First-principles data

Formula & Case & Functional & Remark & Result \\
\hline
Al(C$_2$H$_5$)$_3$(ads) → Al(C$_2$H$_5$)$_2$(ads) + C$_2$H$_5$(ads) on Al$_3$Ta(110) (Al termination, Ta precoverage 17.9 nm⁻²) & supercell area of 1.4 nm² & harmonic transition-state theory on RPBE//rev-vdW-DF2 & no saddle, as the path falls straight to the products; may be too fast, as any rise to the separated fragments isn't counted & log₁₀ of the surface reaction probability per collision from the gas phase at 300 °C 0.0 \\
N$_2$H$_4$* → NH$_2$NH* + H* on Mo(110) already carrying 2.9 × 10¹⁴ (CH$_3$)$_3$CN/cm² & supercell area of 1.75 nm² & harmonic transition-state theory on optB88-vdW//rev-vdW-DF2 & the same calculation in rev-vdW-DF2 missed its lab check on clean surfaces' barriers; any barrier to entering the layer is left out & log₁₀ of the reaction probability per gas-surface collision at 300 °C, without blocking by the layer 0.0 \\
reaction Ru(C2H5)Cp(CO)2* → Ru(C2H5)Cp(CO)* + CO* on Ru(10-15) precovered with 8.9 CO per nm² & supercell area of 1.69 nm² & harmonic transition-state theory on r2SCAN+rVV10//rev-vdW-DF2 & the same calculation in rev-vdW-DF2 missed its lab check on clean surfaces' barriers; any barrier to entering the layer is left out; may be too fast, as any rise to the separated fragments isn't counted & log₁₀ of the reaction probability per gas-surface collision at 300 °C, without blocking by the layer 0.0 \\
reaction Ti(CH3)2Cp2* → Ti(CH2)(CH3)Cp2* + H* on Si-terminated C54-TiSi2(111) precovered with 8.8 Cl per nm² & supercell area of 1.82 nm² & harmonic transition-state theory on r2SCAN+rVV10//rev-vdW-DF2 & the same calculation in rev-vdW-DF2 missed its lab check on clean surfaces' barriers; the barrier may be far too high, as the path may not begin at the reactant's lowest pose; the surface itself rearranges; counts from the reactant's rearranged layer; the top may be too high, as its layer is in a higher form than the reactant's; may include a further rebuilding of the surface; only an estimate, as no saddle converged; may be too fast, as any rise to the separated fragments isn't counted & log₁₀ of the reaction probability per gas-surface collision at 300 °C, without blocking by the layer -25.1 \\
RuAl(100) surface reaction RuCl₄* → RuCl₃* + Cl* (Al-terminated slab, 14.9 at./nm² of preadsorbed Al) & 1.07 nm² cell & harmonic transition-state theory on r2SCAN+rVV10//rev-vdW-DF2 & the same calculation in rev-vdW-DF2 missed its lab check on clean surfaces' barriers; the saddle has no imaginary mode on a rigid slab; the layer is metastable; the saddle is mainly another motion than the bond's breaking; may be too fast, as any rise to the separated fragments isn't counted; may be bound too weakly, as this method favours another spin & log₁₀ of the surface reaction probability per collision from the gas phase at 300 °C 0.0 \\
reaction Ir(EtCp)(CO)2* → Ir(cyclo[C(CHCH3)CHCHCHCH])(CO)2* + H* on Ir(111) precovered with 5.6 NH per nm² & supercell area of 1.61 nm² & harmonic transition-state theory on RPBE//rev-vdW-DF2 & the layer has a lower arrangement that the search missed; the layer rearranges into a higher form than its reference, and a lower one may exist; the search may have missed a lower arrangement of the layer; may be too fast, as any rise to the separated fragments isn't counted & log₁₀ of the reaction probability per gas-surface collision at 300 °C, without blocking by the layer -14.2 \\
reaction Ni(CH2CHCH2)(Cp)* → Ni(CH2CHCH2)* + (Cp)* on Ni/Si-terminated NiSi(111) precovered with 2.6 N(CH3)2 per nm² & supercell area of 1.16 nm² & harmonic transition-state theory on optB88-vdW//rev-vdW-DF2 & the same calculation in rev-vdW-DF2 missed its lab check on clean surfaces' barriers; the barrier may be too high, as the path starts above the reactants' lowest state; the layer rearranges into a higher form than its reference, and a lower one may exist; any barrier to entering the layer is left out; may be too fast, as any rise to the separated fragments isn't counted & log₁₀ of the reaction probability per gas-surface collision at 300 °C, without blocking by the layer -0.3 \\
reaction SiCl$_4$* → SiCl$_3$* + Cl* on Si-terminated TaSi$_2$(10-12) precovered with 7.9 Cl per nm² & supercell area of 1.53 nm² & harmonic transition-state theory on optB88-vdW//rev-vdW-DF2 & the same calculation in rev-vdW-DF2 missed its lab check on clean surfaces' barriers; the layer has a lower arrangement that the search missed; the barrier may be too high, as the path starts above the reactants' lowest state; the surface itself rearranges; counts from the reactant's rearranged layer; the top may be too high, as its layer is in a higher form than the reactant's; may include a further rebuilding of the surface; DFT didn't follow the whole path; may be too fast, as any rise to the separated fragments isn't counted & log₁₀ of the reaction probability per gas-surface collision at 300 °C, without blocking by the layer -19.0 \\
the reaction N2H4* → 2 NH2* on Rh(111) precovered with 1.3 hfac per nm² & 1.57 nm² cell, hfac: hexafluoroacetylacetonate & harmonic transition-state theory on r2SCAN+rVV10//rev-vdW-DF2 & the same calculation in rev-vdW-DF2 missed its lab check on clean surfaces' barriers; any barrier to entering the layer is left out; the slab's lower magnetic state isn't used & log₁₀ of the reaction probability per gas-surface collision at 300 °C, without blocking by the layer 0.0 \\
AlCl₃(ad) → AlCl₂(ad) + Cl(ad) on Al/Ni-terminated NiAl(110) precovered with 22.4 × 10¹⁴ Ni atoms/cm² & 0.94 nm² cell & harmonic transition-state theory on rev-vdW-DF2 & this method missed its lab check on clean surfaces' barriers; may be too fast, as any rise to the separated fragments isn't counted & log₁₀ of the surface reaction probability per collision from the gas phase at 300 °C 0.0 \\
reaction SiH3CH3* → SiH2CH3* + H* on Si-terminated PtSi(011) (axes b < a < c) precovered with 4.4 PF3 per nm² & supercell area of 1.58 nm² & harmonic transition-state theory on r2SCAN+rVV10//rev-vdW-DF2 & the same calculation in rev-vdW-DF2 missed its lab check on clean surfaces' barriers; the layer has a lower arrangement that the search missed; counts from the reactant's rearranged layer; the search may have missed a lower arrangement of the layer; any barrier to entering the layer is left out & log₁₀ of the reaction probability per gas-surface collision at 300 °C, without blocking by the layer -5.2 \\
reaction Co(tmeda)Cl2* → Co(tmeda)Cl* + Cl* on Si-terminated CoSi2(111) precovered with 6.1 Co per nm² & 1.49 nm² cell, tmeda: tetramethylethylenediamine & harmonic transition-state theory on optB88-vdW//rev-vdW-DF2 & the same calculation in rev-vdW-DF2 missed its lab check on clean surfaces' barriers; the saddle has no imaginary mode on a rigid slab; may be too fast, as any rise to the separated fragments isn't counted & log₁₀ of the surface reaction probability per collision from the gas phase at 300 °C 0.0 \\